A Si atom (bonded to 1 H at 1.47 Å, 2 O at 1.62 to 1.63 Å and 1 Si at 2.34 Å; 1.4 Å into the amorphous SiO2 from the interface) in a stack of SiO2 on Si(110) was studied in HSE06 (remark: one small model of the interface), where its ground-state intrinsic atomic orbital (IAO) charge on the silicon atom equals 1.20 e. The point defect Pd_Si in hexagonal Pd2Si [P-62m] (site point group -62m, Wyckoff multiplicity 1) was studied in r2SCAN + dilute-defect thermodynamics (remark: not checked against measurements; the crystal distorts easily, so it may depend on the cell), where its E_f^eff (300 °C, stoichiometric) equals 3.55 eV, its E_f^eff (300 °C, 0.2 at.% excess Pd) equals 1.99 eV and its E_f^eff (300 °C, 0.2 at.% excess Si) equals 4.48 eV. the gas-phase reaction AlBr3(AsH3) → AlBr3 + AsH3 was studied in ωB97M-V//PBE0-D3(BJ) (remark: this method missed its lab check), where its BDE at 298 K equals 57.2 kJ mol⁻¹, its ΔG_r at 298 K and 1 bar equals 15 kJ mol⁻¹, its ΔG_r at 500 K and 1 bar equals -16 kJ mol⁻¹ and its ΔG_r at 700 K and 1 bar equals -46 kJ mol⁻¹. Within r2SCAN, Li on Al's site paired with one Al vacancy in LiAl [Fd-3m] (remark: this method missed its lab check on diffusion in compounds; its lowest form is Li vacancy plus 2 × Li on Al's site) is found to have an activation barrier for hopping of 1.36 eV, an activation energy for migration, measured from the lowest-lying metastable configuration on the path of 1.19 eV and an activated-state energy for the defect jump, measured from the unreconstructed structure of 1.01 eV. Within ωB97M-V//ωB97X-D3(BJ), the gas-phase dissociation PH2Br⁺ → PH2 + Br⁺ (remark: not checked against measurements) is found to have a 0 K dissociation energy of 4.88 eV. Al0.67Sc0.33N:Ca,O (layered hexagonal, planarity enforced, Ca = 4.17% of cations, O = 4.17% of anions) (σ = 0, single SQS configuration, Al30Sc16Ca2N46O2) was studied in r2SCAN+rVV10, where its Al effective coordination number equals 4.4, its mean bond distance of Al to its bonded neighbours equals 1.974 Å, its Sc effective coordination number equals 4.8, its mean bond distance of Sc to its bonded neighbours equals 2.110 Å, its Ca effective coordination number equals 4.9 and its mean bond distance of Ca to its bonded neighbours equals 2.236 Å. Within r2SCAN, substitutional Cl at the O site in a-InGaZnO with In:Ga:Zn = 2:2:1 (on the oxygen site formerly bound to gallium at 1.93 Å, indium at 2.09 and 2.15 Å and zinc at 2.15 Å, Fermi energy at the conduction band edge, with respect to ½Cl2 and ½O2) (remark: a learned potential made the glass; not checked against measurements; one site in one model) is found to have an E_f (q = +1) of 2.37 eV. the reaction cyclo[CCCHCHCH]* → CCHCHCHC* on Si-terminated C49-TiSi2(021) (axes a < c < b) was studied in RPBE//rev-vdW-DF2 (remark: not checked against measurements), where its reaction energy at infinite separation of the adsorbed species equals 0.23 eV. Within harmonic transition-state theory on rev-vdW-DF2, acac ligand detachment from Rh(acac)3* to give Rh(acac)2* + acac* on Rh(111) with H preadsorbed at 5.1 × 10¹⁴ atoms/cm² (1.57 nm² cell, acac: acetylacetonate) (remark: this method missed its lab check on clean surfaces' barriers; any barrier to entering the layer is left out; DFT didn't follow the whole path; may be too fast, as any rise to the separated fragments isn't counted) is found to have a log10(s_r) at 300 °C, with s_r the reactive sticking coefficient without blocking by the layer of 0.0. Within transition-state theory on rev-vdW-DF2//r2SCAN+rVV10, the reaction Ru(tmm)(CO)3 → Ru(tmm)(CO)2* + CO (Ru(tmm)(CO)3 = tricarbonyl(trimethylenemethane)ruthenium) at a full inhibitor layer of butylphosphonic acid (bound by BuPO3H2 + OH* → PC4H10O3* + H2O; 1.4 per nm²), less one molecule per cell, on W native oxide, modeled as a-WO3 with 4.1 OH/nm² (1.46 nm² supercell, gas pressure 10 Pa) (remark: not checked against measurements; an unconfirmed saddle; one patch of a glass that a learned potential made; with estimated vibrations) is found to have a log10 of the net turnover frequency in s⁻¹ at 150 °C, neglecting competing reactions of -12.9, a log10 of the net turnover frequency in s⁻¹ at 250 °C, neglecting competing reactions of -10.6 and a log10 of the net turnover frequency in s⁻¹ at 350 °C, neglecting competing reactions of -9.0. O on P's site in zinc-blende InP [F-43m] (charge +1, no free-carrier scattering, 1e20 defects/cm³, 300 K, relaxation-time approximation) was studied in r2SCAN + T-matrix and Boltzmann transport (remark: this method missed its lab check on dopants that give free carriers; the defect's scattering is probably a little low; the change in the bonds probably reaches beyond the atoms calculated), where its frequency below which phonons carry 50% of the heat equals 1.3 THz and its phonon mean free path (MFP) at which cumulative κ reaches 50% of the total equals 510 nm. Within TASK on r2SCAN+rVV10 geometries, bulk tetragonal (P4mm) KNbO3 (stress-free) (remark: not checked against measurements) is found to have a computed band gap of 2.4 eV. Within harmonic transition-state theory on RPBE//rev-vdW-DF2, the reaction Ru(CH3NC(CH3)NCH2)* → Ru* + CH3NC(CH3)NCH2* on Ru(10-15) (remark: the barrier may be too low, as DFT didn't follow the whole path) is found to have a log10 of the forward rate coefficient in s⁻¹ at 200 °C of 1.2, a log10 of the forward rate coefficient in s⁻¹ at 300 °C of 3.2, a log10 of the forward rate coefficient in s⁻¹ at 400 °C of 4.6 and a log10 of the reverse reaction rate per site in s⁻¹ at unit coverages and 300 °C of 4.2. Within r2SCAN, an O atom (bonded to 2 In and 2 Ga; 2.91 Å from the defect) at an O vacancy holding one H (charge +1; as H on metal; the missing O was bonded to 3 In; nearest metals In at 2.1 Å, In at 2.1 Å, In at 2.2 Å, Zn at 2.9 Å and Ga at 3.4 Å) in amorphous InGaZnO4 cooled from the melt at 3 K/ps (remark: such values missed their lab check; a learned potential made the glass) is found to have a ¹⁷O quadrupole coupling C_Q (eQV_zz/h) of -3.59 MHz and a η (EFG) of 0.20. the reaction Mo(CO)2* → Mo(CO)* + CO* on Mo(321) precovered with 10.8 N per nm² (1.11 nm² cell) was studied in harmonic transition-state theory on optB88-vdW//rev-vdW-DF2 (remark: the same calculation in rev-vdW-DF2 missed its lab check on clean surfaces' barriers; the surface itself rearranges; the layer rearranges into a lower form than its reference; the layer has a lower arrangement that the search missed; the layer rearranges into a higher form than its reference, and a lower one may exist; the search may have missed a lower arrangement of the layer; only an estimate, as no saddle converged), where its log10 of the reverse reaction rate per site in s⁻¹ at unit coverages and 300 °C equals 1.3. Within PBE0-D3(BJ)//ωB97X-D3(BJ), the AlCl2⁺ + GeH3 + 2e⁻ channel in electron ionization of gas-phase Al(GeH3)Cl2 (remark: not checked against measurements) is found to have a 0 K thermochemical threshold energy of 10.81 eV. Within r2SCAN ΔSCF on r2SCAN+rVV10 geometries, a C atom (bonded to 3 H and C; C-C 1.52 Å; one of 2 alike) of gaseous N,N'-diisopropyl-N'',N''-dimethylguanidine (Hguan) (molecule in vacuo) is found to have a C 1s binding energy (referenced to the vacuum level, calibrated to one measured line) of 289.89 eV, a ΔBE(C 1s) vs. gas-phase CH4 (reference C bonded to 4 H) of -0.95 eV, an initial-state C 1s chemical shift referenced to C bonded to 4 H atoms in the free CH4 molecule of -0.15 eV and a C 1s final-state shift (screening part only) vs. C bonded to 4 H in CH4(g) of -0.80 eV. an extra Ru atom in hydrogenated amorphous silicon carbide (SiC:H) with 42% H (mean of per-cell minimum-energy sites) was studied in HSE06 on r2SCAN geometries (remark: not checked against measurements; the glass is a bond-switching model), where its double donor level (2+/+) above E_v equals 0.33 eV, its donor level (+/0) above E_v equals 0.42 eV and its acceptor ionization energy (0/-) equals 2.62 eV. Within transition-state theory on rev-vdW-DF2//r2SCAN+rVV10, the reaction Mo(CO)6 → Mo(CO)5* + CO* at a full inhibitor layer of (dimethylamino)trimethylsilane (bound by SiMe3(NMe2) → SiC5H14N* + ½ H2; 2.0 per nm²) on bare W(110) surface (1.48 nm² supercell, gas pressure 10 Pa) (remark: not checked against measurements; from a constrained structure, not a true saddle; the inhibitors move aside, over an unknown barrier; the rate leaves out the wait in a deeper state, so may be far too fast; the top may be a constrained point on the way into the layer; with estimated vibrations) is found to have a k_B T² d ln k/dT for the reaction from the adsorbed state at 250 °C of 0.13 eV, a log10 k_fwd (k_fwd in s⁻¹, adsorbed reactant) at 250 °C of 9.2, a log10 of the backward rate constant (s⁻¹) at 250 °C of -21.4 and a log10 of the reactive uptake coefficient at 250 °C of -4.7. Cl on O's site next to a vacancy of Zr in monoclinic ZrO2 [P21/c] (charge -3, on the O site with 3 Zr at 2.05 to 2.16 Å, atom: O with 2 Zr at 1.92 to 2.00 Å, 2.2 Å from the defect) was studied in r2SCAN ΔSCF (remark: such values missed their lab check), where its O 1s core-level shift relative to the same site in the perfect crystal equals -1.31 eV, its O 1s binding energy minus its site-averaged value in the defect-free lattice equals -1.53 eV, its O 1s BE shift due to initial-state effects, relative to the same lattice site in the pristine bulk equals -1.19 eV and its ΔE_B(O 1s) due to final-state effects (vs. the same site in the pristine host) equals -0.12 eV. the niobium–thallium neutral-atom pair in isolation (lowest electronic state found, relative to the separated-atom limit) was studied in scalar-relativistic LDA (remark: not checked against measurements; lacks spin-orbit coupling, which matters here), where its two-body interaction energy at 1.8 Å separation equals 9.144 eV, its two-body interaction energy at 2 Å separation equals 2.829 eV, its two-body interaction energy at 2.2 Å separation equals -0.415 eV, its two-body interaction energy at 2.4 Å separation equals -1.835 eV and its two-body interaction energy at 2.6 Å separation equals -2.341 eV. The point defect Y_Si in beta-Si3N4 [P6_3/m] (charge +1, spin 1, about Cs symmetry, nucleus: Si with 4 N at 1.70 to 1.78 Å, 1.78 Å from the atom with the most spin) was studied in r2SCAN on HSE06 geometries, where its atomic spin population (Voronoi partitioning) equals -0.006 electrons. tetragonal YCo2Si2 [I4/mmm] (monocrystalline with (110) top facet, current flow along [1-10], zero surface specularity) was studied in r2SCAN + a Boltzmann size-effect model (remark: not checked against measurements; its bulk resistivity comes from a calculation that missed its lab check), where its ρ_film (5 nm, 295 K) equals 29.5 uOhm cm, its ρ_film (10 nm, 295 K) equals 23.2 uOhm cm and its ρ_film (20 nm, 295 K) equals 19.7 uOhm cm. the gas-phase reaction cyclo[C(CCH)CHCHCHCHCH] → cyclo[C(CCH)CHCCHCHCH] + H was studied in r2SCAN-D4//PBE0-D3(BJ), where its molar enthalpy of reaction at 298 K equals 448.7 kJ mol⁻¹. Within transition-state theory on r2SCAN+rVV10, the reaction O-H* + HfCl4 → O-HfCl3* + HCl at a full inhibitor layer of butanoic acid (bound by nPrCOOH + OH* → C4H7O2* + H2O; 3.4 per nm²), less one molecule per cell, on non-crystalline SiO2 with 4.1 surface OH groups per square nanometer (1.45 nm² supercell, gas pressure 10 Pa) (remark: not checked against measurements; an unconfirmed saddle; one patch of a glass that a learned potential made; the slab has a lower form; with estimated vibrations) is found to have a k_B T² d ln k/dT for the reaction from the adsorbed state at 250 °C of 0.67 eV, a log10(ν / s⁻¹) of the reaction out of the adsorbed state at 250 °C of 13.1, a log10 k_fwd (k_fwd in s⁻¹, adsorbed reactant) at 250 °C of 6.6 and a log10 of the reactive uptake coefficient at 250 °C of 0.0. An H atom (neighbours In at 1.89 Å (which has 5 O), In at 1.93 Å (4 O); nearest O at 2.46 and 2.58 Å) at an O vacancy holding two H (charge 0; as two H on metals; the missing O was bonded to 3 In; nearest metals In at 1.9 Å, In at 2.2 Å, In at 2.3 Å, Zn at 2.9 Å and Zn at 3.2 Å) in amorphous In-Ga-Zn oxide (In:Ga:Zn = 4:2:3) was studied in HSE06 on r2SCAN geometries (remark: such values missed their lab check, which had only other elements; a learned potential made the glass), where its quadrupolar coupling C_Q(²H) equals 0.070 MHz and its η (EFG) equals 0.04. Within HSE06 on r2SCAN+rVV10 geometries, a freestanding Hf0.5Zr0.5O2 membrane with (111) faces and 3 cation layers, derived from the monoclinic P21/c polymorph (cations ordered in alternating Hf and Zr planes, 4 H2O per surface, in-plane cell area 49 Å²) (remark: not checked against measurements; sensitive to the arrangement of H; the k-mesh can miss a band edge) is found to have an electron affinity from the bulk band edge for the surface with the higher vacuum level of 1.75 eV and an electron affinity E_vac − E_C (bulk E_C, lower of the two faces' vacuum levels) of 1.64 eV. Cu(111) with 1/4 ML of substitutional Ge in the topmost layer was studied in r2SCAN+rVV10 (remark: the added element's arrangement is assumed), where its ε_d (surface-layer Cu, E_F = 0) equals -2.83 eV. The reaction Ru(EtCp)2 → Ru(EtCp)* + EtCp* (Ru(EtCp)2 = bis(ethylcyclopentadienyl)ruthenium) on non-crystalline HfO2 with 6.7 surface OH groups per square nanometer (1.19 nm² periodic slab model) was studied in HSE06-D3(BJ)//r2SCAN+rVV10 (remark: not checked against measurements; one patch of a glass that a learned potential made), where its reaction energy before product desorption, relative to the separated reactants equals 1.43 eV. the reaction CHCCHCCH* → CHCCH* + CHC* on Si-terminated PtSi(011) (axes b < a < c) was studied in optB88-vdW//rev-vdW-DF2 (remark: not checked against measurements), where its reaction energy at infinite separation of the adsorbed species equals 0.47 eV. the molecular O2 interstitial defect in amorphous InZnO (In/Zn = 1/5) (at a site beside a void where it rests at charge 0 as a triplet O2 molecule, with O bonded to In at 2.62 Å, and O bonded to Zn at 2.44 Å, Fermi level at the conduction band minimum, against O2 gas) was studied in HSE06 (relaxed in HSE06) (remark: a learned potential made the glass; not checked against measurements, and a related check on crystals missed; without dispersion; one site in one model; includes a lasting rearrangement of the glass), where its E_f (q = -1) equals -0.47 eV and its E_f (q = -2) equals -1.02 eV. One impact of a neutral 4 eV Xe atom on bare Pt(111) surface (configuration of maximum force on the projectile, approach at 45° from perpendicular, extrapolated incoming path passing two first-layer Pt atoms at 1.53 and 1.54 Å, target temperature 0 K) was studied in r2SCAN molecular dynamics (remark: one trajectory, not a mean), where its force acting on the projectile equals 6.0 eV/Å, its distance between the projectile and the nearest Pt atom equals 2.32 Å, its projectile depth below the topmost host atom (negative if above) equals -2.07 Å and its projectile kinetic energy equals 2.12 eV.